1. clean W(110), reaction Hf(MeCp)2Me(OMe) → C14H19HfO* + H* (by C-H scission; Hf(MeCp)2Me(OMe) = methoxo(methyl)bis(methylcyclopentadienyl)hafnium) at a full inhibitor layer of acetic acid (bound by AcOH → C2H3O2* + ½ H2; 7.4 per nm²), in-plane cell area 1.48 nm², pressure of the gas 10 Pa: transition-state theory on rev-vdW-DF2//r2SCAN+rVV10 (remark: not checked against measurements; from a constrained structure, not a true saddle; its electronic state is in doubt; the final products' energy is unknown; the inhibitors move aside, over an unknown barrier; with estimated vibrations) log10 of the net rate per site in s⁻¹, ignoring competing reactions (150 °C) -55.3, log10 of the net rate per site in s⁻¹, ignoring competing reactions (250 °C) -45.5, log10 of the net rate per site in s⁻¹, ignoring competing reactions (350 °C) -38.9
2. clean Mo(110), reaction Ru(EtCp)2 → C14H17Ru* + H* (by C-H scission; Ru(EtCp)2 = bis(ethylcyclopentadienyl)ruthenium) at a full inhibitor layer of acetic acid (bound by AcOH → C2H3O* + O* + ½ H2; 3.9 per nm²), in-plane cell area 1.54 nm², pressure of the gas 10 Pa: transition-state theory on rev-vdW-DF2//r2SCAN+rVV10 (remark: not checked against measurements; assumes that the H is carried off; with estimated vibrations) log10 of the net rate per site in s⁻¹, ignoring competing reactions (150 °C) -9.5, log10 of the net rate per site in s⁻¹, ignoring competing reactions (250 °C) -8.0, log10 of the net rate per site in s⁻¹, ignoring competing reactions (350 °C) -6.9
3. amorphous Al$_{2}$O$_{3}$ with 7.2 × 10¹⁴ F atoms/cm², reaction F* + SiMe3(NMe2) → NMe2* + SiMe3F (SiMe3(NMe2) = (dimethylamino)trimethylsilane), in-plane cell area 1.11 nm², pressure of the gas 10 Pa: transition-state theory on r2SCAN+rVV10 (remark: this method missed its lab check on sticking probabilities; one patch of a glass that a learned potential made; other bonds change too; the slab has a lower form) log10 of the net rate per site in s⁻¹, ignoring competing reactions (150 °C) -9.5, log10 of the net rate per site in s⁻¹, ignoring competing reactions (250 °C) -4.7, log10 of the net rate per site in s⁻¹, ignoring competing reactions (350 °C) -3.1, log10 of the net rate per site in s⁻¹, ignoring competing reactions (450 °C) -3.0
4. amorphous Si$_{3}$N$_{4}$ surface with 4.3 NH$_{2}$ nm⁻² and 4.3 NH nm⁻², reaction N-H* + Hf(OtBu)4 → N-Hf(OtBu)3* + tBuOH (Hf(OtBu)4 = tetrakis(tert-butoxo)hafnium) at a full inhibitor layer of butanal (bound by butanal → C4H8O*; 0.9 per nm²), in-plane cell area 1.16 nm², pressure of the gas 10 Pa: transition-state theory on HSE06-D3(BJ)//r2SCAN+rVV10 (remark: not checked against measurements; an unconfirmed saddle; crowded by its periodic images; its edge-sharing tetrahedra may be unusually reactive; one patch of a glass that a learned potential made; the separated products may be too high; the slab has a lower form; with estimated vibrations) log10 of the net rate per site in s⁻¹, ignoring competing reactions (150 °C) 2.3, log10 of the net rate per site in s⁻¹, ignoring competing reactions (250 °C) 0.8, log10 of the net rate per site in s⁻¹, ignoring competing reactions (350 °C) -0.5
5. a-SiO$_{2}$ (4.1 OH/nm²), reaction O-H* + MoO2Cl2 → O-MoO2Cl* + HCl at a full inhibitor layer of tris(dimethylamino)(methyl)silane (bound by SiMe(NMe2)3 + H* → SiC5H15N2* + C2H7N; 1.4 per nm²), in-plane cell area 1.45 nm², pressure of the gas 10 Pa: transition-state theory on r2SCAN+rVV10 (remark: not checked against measurements; one patch of a glass that a learned potential made; the slab has a lower form; with estimated vibrations) log10 of the net rate per site in s⁻¹, ignoring competing reactions (250 °C) -1.2, log10 of the net rate per site in s⁻¹, ignoring competing reactions (400 °C) -1.3, log10 of the net rate per site in s⁻¹, ignoring competing reactions (550 °C) -1.3
6. clean Ru(0001), reaction HfCp2Cl2 → Hf(C5H5)2Cl* + Cl* (HfCp2Cl2 = dichlorobis(cyclopentadienyl)hafnium) at a full inhibitor layer of aniline (bound by aniline → C6H6N* + ½ H2; 1.9 per nm²), less one molecule per cell,, in-plane cell area 1.57 nm², pressure of the gas 10 Pa: transition-state theory on r2SCAN+rVV10 (remark: not checked against measurements; an unconfirmed saddle; with estimated vibrations) log10 of the net rate per site in s⁻¹, ignoring competing reactions (150 °C) 4.1, log10 of the net rate per site in s⁻¹, ignoring competing reactions (250 °C) 4.1, log10 of the net rate per site in s⁻¹, ignoring competing reactions (350 °C) 3.6
7. clean Cu(111), reaction HfCl4 → HfCl3* + Cl* at a full inhibitor layer of ethanethiol (bound by EtSH → C2H5S* + ½ H2; 6.1 per nm²), in-plane cell area 1.48 nm², pressure of the gas 10 Pa: transition-state theory on optB88-vdW//r2SCAN+rVV10 (remark: not checked against measurements; a product has no bond to the surface, and might desorb; from a constrained structure, not a true saddle; includes a rearrangement of the surface; the inhibitors move aside, over an unknown barrier; the product can fall back, so it assumes a further step that takes 1 s; with estimated vibrations) log10 of the net rate per site in s⁻¹, ignoring competing reactions (150 °C) -11.9, log10 of the net rate per site in s⁻¹, ignoring competing reactions (250 °C) -12.0, log10 of the net rate per site in s⁻¹, ignoring competing reactions (350 °C) -12.0
8. bare C54-TiSi2(001), reaction Hf(NMe2)4 → C8H23HfN4* + H* (by C-H scission; Hf(NMe2)4 = tetrakis(dimethylamido)hafnium) at a full inhibitor layer of aniline (bound by aniline → C6H6N* + H*; 4.5 per nm²), less one molecule per cell,, 1.57 nm² cell, gas at 10 Pa: transition-state theory on rev-vdW-DF2//r2SCAN+rVV10 (remark: not checked against measurements; assumes that the H is carried off; other bonds change too; the inhibitors move aside, over an unknown barrier; the slab has a lower form; with estimated vibrations) log10 of the net rate per site in s⁻¹, ignoring competing reactions (150 °C) -22.3, log10 of the net rate per site in s⁻¹, ignoring competing reactions (250 °C) -19.4, log10 of the net rate per site in s⁻¹, ignoring competing reactions (350 °C) -17.4